DFT results

monoclinic W2Mo2Ge3Si5 (Pm, No. 6) by r2SCAN => near-Fermi-level density of states (DOS, window half-width ≈ 0.4 eV) 0.133 states/eV per atom